Calculations on the reaction Ru(PhEt)(Et-chd) → C16H21Ru* + H* (by C-H scission; Ru(PhEt)(Et-chd) = (1-ethyl-1,4-cyclohexadiene)(ethylbenzene)ruthenium) on bare Mo(110) (1.12 nm² cell, gas at 10 Pa) with transition-state theory on optB88-vdW//r2SCAN+rVV10 (remark: r2SCAN+rVV10 missed its lab check on sticking probabilities; crowded by its periodic images; the adsorbed molecule has a nearly broken bond) yield an Arrhenius parameter E_a for the rate constant from the adsorbed state at 250 °C of 0.24 eV and a log10 of the rate constant from the adsorbed state in s⁻¹ at 250 °C of 11.4.
With transition-state theory on rev-vdW-DF2//r2SCAN+rVV10, we obtain for AlCl3 adsorbed on a full inhibitor layer of butanethiol (bound by BuSH → C4H9S* + ½ H2; 6.1 per nm²) on bare Cu(111) slab (A = 1.48 nm², P = 10 Pa) (remark: not checked against measurements; with estimated vibrations) a log10(equilibrium coverage) of the molecularly adsorbed species at 250 °C, as a fraction of sites and with reactions neglected of -9.2.
Calculations on the reaction O-H* + (O)2Hf(NEtMe)2* → (O)3Hf(NEtMe)* + HNEtMe (later ligand exchange; following O-H* + Hf(NEtMe)4 → O-Hf(NEtMe)3* + HNEtMe and then O-H* + O-Hf(NEtMe)3* → (O)2Hf(NEtMe)2* + HNEtMe; the grafted Hf is bonded to two O of the surface) on amorphous SiO2 with 4.1 OH per nm² (1.45 nm² cell) with r2SCAN+rVV10 (remark: may be largely strain; one patch of a glass that a learned potential made) yield a ZPE correction to the reaction energy, with separated products as the final state of 0.03 eV.
With PBEsol ΔSCF on r2SCAN+rVV10 geometries, we obtain for a C atom (bonded to 3 H and In; C-In 2.16 Å) of intact adsorbed InMe3 on bare (1̄11) surface of monoclinic HfO₂ (adsorbate coverage of 0.76 per nm²) (remark: not checked against measurements) a shift in carbon 1s binding energy from that of carbon bonded to 3 H and In in trimethylindium vapour of -0.78 eV.
Calculations on CCHC adsorbed on Rh(111) precovered with 7.9 O per nm² (1.01 nm² cell) with rev-vdW-DF2 (remark: this method missed its lab check on clean surfaces; the layer rearranges into a higher form than its reference, and a lower one may exist; the search may have missed a lower arrangement of the layer) yield an energy of formation from CH₄(g) and H₂(g) of 5.61 eV and a change in adsorbate binding energy from the clean surface (positive = weakened, negative = strengthened) of 1.75 eV.
Calculations on Ga-doped layered hexagonal Al₀.₇₅Sc₀.₂₅N (8.33% of cation sites, layers held flat) (cell and ions relaxed to zero stress, single Al₃₂Sc₁₂Ga₄N₄₈ SQS cell) with HSE06 on r2SCAN+rVV10 geometries (remark: this method missed its lab check) yield a calculated band gap (counting any defect levels) of 3.14 eV.
Calculations on the reaction SiH3* + H* → SiH2* + H2(g) (elimination from an adsorbed fragment; the group's H leaves with the other site's H) at two neighbouring top atoms (C-SiH3 and C-H) on otherwise hydrogen-terminated 4H-SiC(0001̄) surface (A_cell = 0.98 nm²) with RPBE//r2SCAN+rVV10 (remark: not checked against measurements) yield an E(separated products) − E(initial state) of 1.62 eV, a reaction energy (to the adsorbed products, before desorption) of 1.66 eV and a ΔE_des (gaseous product) of -0.04 eV.
With LC-ωPBE-D3(BJ)/SMD//B3LYP-D4, we obtain for attack by HF(aq) on the SiON model cluster Si(OSiH₃)(NH₂)₂-NHSiH₃ with rupture of the Si–N bond (3 extra explicit H2O, [etchant] = 1 M, associative pathway) (remark: this method missed its lab check) a Gibbs free energy change at 25 °C from the separated reactants to transition state 4 (H-transfer step) of -20.6 kJ/mol, a G(INT4, adduct) − G(separated reactants) at 25 °C of -25.6 kJ/mol, a G(TS5, Si–N cleavage) − G(separated reactants) at 25 °C of -14.9 kJ/mol and a Gibbs free energy change from the separated reactants to the product complex at 25 °C of -95.3 kJ/mol.
Calculations on detachment of CH₃NC(CH₃)NCH₂ from the Co adatom of Co(CH₃NC(CH₃)NCH₂)* on Co(0001), with CH₃NC(CH₃)NCH₂ remaining on the surface with harmonic transition-state theory on r2SCAN+rVV10//rev-vdW-DF2 (remark: the same calculation in rev-vdW-DF2 missed its lab check on barriers) yield a log₁₀ of the forward rate constant k_f (s⁻¹) at 200 °C of 5.0, a log₁₀ of the forward rate constant k_f (s⁻¹) at 300 °C of 6.3, a log₁₀ of the forward rate constant k_f (s⁻¹) at 400 °C of 7.2 and a log10 of the reverse rate coefficient in s⁻¹ per surface site at 300 °C, for unit coverages of the reacting species of 10.7.
Calculations on single Re atom on free-standing graphene with a six-atom vacancy (one ring removed) whose 6 edge atoms are each terminated by one H with RPBE on r2SCAN+rVV10 geometries (remark: the same calculation in r2SCAN+rVV10 missed its lab check; a lower state that displaces an atom of the sheet isn't counted) yield a lowest-energy-site energy with respect to an adatom on the pristine monolayer of -0.60 eV.
With optB88-vdW//rev-vdW-DF2, we obtain for H2 adsorbed on Ru(0001) precovered with 6.9 CH3 per nm² (1.02 nm² cell) (remark: the same calculation in rev-vdW-DF2 missed its lab check on clean surfaces) an energy of adsorption (negative = exothermic) of -0.36 eV.
With LAK + Boltzmann transport with a constant mean free path, we obtain for tetragonal BaCd₄Pt₂ in P4₂/mnm (crystal structure from r2SCAN) (remark: not checked against measurements) an orbital magnetoresistance with the field perpendicular to the current (three-axis average, field × mean free path = 100 T nm) of 3.9 %, an orbital magnetoresistance with the field perpendicular to the current (three-axis average, field × mean free path = 1000 T nm) of 73 %, a longitudinal orbital MR (three-axis average, field × mean free path = 100 T nm) of 1.3 % and a longitudinal orbital MR (three-axis average, field × mean free path = 1000 T nm) of 24 %.
Calculations on the reaction IrCl(CO)2* → IrCl(CO)* + CO* on Ir(111) with rev-vdW-DF2 (remark: this method puts whole depositions too far uphill) yield a reaction energy with each species adsorbed separately of -0.39 eV.
With HSE06 on r2SCAN geometries, we obtain for an O atom (bonded to 3 In and 1 Zn; 2.61 Å from the defect) at an O vacancy holding one H (charge +1; as H on metal; the missing O was bonded to 1 In, 2 Ga and 1 Zn; nearest metals Ga at 1.9 Å, Ga at 2.2 Å, In at 2.3 Å, Zn at 2.5 Å and Ga at 3.0 Å) in amorphous InGaZnO4 of low density (4.75 g/cm³) (remark: such values missed their lab check; a learned potential made the glass; the sign means little, as η is near 1) a ¹⁷O C_Q of -2.06 MHz.
Calculations on Sn on Y's site in YAl3N4 in Cm (an ordered alloy) with DD-RSH-CAM yield a Sn–N nearest-neighbour bond length for charge +1 of 2.00 Å and a Sn displacement from the ideal lattice site, charge state +1 of 0.04 Å.
Calculations on the reaction Al(N(CH3)2)2(EtCp)* → Al(N(CH3)2)2* + (EtCp)* on Al/Ir-terminated IrAl(110) with harmonic transition-state theory on RPBE//rev-vdW-DF2 yield a log₁₀ of the forward rate constant k_f (s⁻¹) at 200 °C of 7.7, a log₁₀ of the forward rate constant k_f (s⁻¹) at 300 °C of 8.8, a log₁₀ of the forward rate constant k_f (s⁻¹) at 400 °C of 9.5, a log10 of the reverse rate coefficient in s⁻¹ per surface site at 300 °C, for unit coverages of the reacting species of 0.9 and a log₁₀ of the surface reaction probability per collision from the gas phase at 300 °C of -4.4.